Calculated properties

| Formula | Case | Method | Remark | Result |
|---|---|---|---|---|
| c-C5H5(a) + O(a) → c-[CCHCHCHCH](a) + OH(a) on Ir(100) | - | rev-vdW-DF2 | - | d(C–H) at the transition state for the bond being cleaved 1.71 Å; H-O bond length in the transition state (forming bond) 1.05 Å; magnitude of the imaginary frequency at the transition state in the rigid-slab approximation 101 1/cm; transition-state net Bader charge of the adsorbate -0.80 e; zero-point energy correction to the forward activation energy -0.08 eV |
| cyclo[CH2CH2CH2CH2CH2CH2CHCH]_ads → cyclo[CH2CH2CH2CHCH2CH2CHCH]_ads + H_ads at the rhodium (100) surface | - | rev-vdW-DF2 | - | d(C–H) at the transition state for the bond being cleaved 1.61 Å; magnitude of the imaginary frequency at the transition state in the rigid-slab approximation 480 1/cm; transition-state net Bader charge of the adsorbate -0.14 e; zero-point energy correction to the forward activation energy -0.23 eV |
| reaction Co(iPr-amd)2* → Co(CH3CH(CH3)NC(CH2)NCH(CH3)CH3)(iPr-amd)* + H* on Si-terminated CoSi2(111) precovered with 4.0 CH3 per nm² | 1.49 nm² cell, iPr-amd: N,N'-diisopropylacetamidinate | rev-vdW-DF2 | - | d(C–H) at the transition state for the bond being cleaved 1.74 Å; magnitude of the imaginary frequency at the transition state in the rigid-slab approximation 905 1/cm; transition-state net Bader charge of the adsorbate -0.10 e; zero-point energy correction to the forward activation energy -0.21 eV |
| CH3N(CH2)CH2CH2N(CH3)CH3* → CH3N(CH)CH2CH2N(CH3)CH3* + H* on the Al-terminated Ni2Al3(10-11) surface | - | rev-vdW-DF2 | the barrier may be too low, as DFT didn't follow the whole path | d(C–H) at the transition state for the bond being cleaved 1.87 Å; magnitude of the imaginary frequency at the transition state in the rigid-slab approximation 504 1/cm; transition-state net Bader charge of the adsorbate -1.08 e; zero-point energy correction to the forward activation energy -0.17 eV |